Computed values

- InN [F-43m]: HSE06 calculated largest spacing between adjacent energy levels near the Fermi level 0.563 eV, calculated occupied-unoccupied gap 0.563 eV; vs measured: band gap = 0.61 eV (zincblende, direct)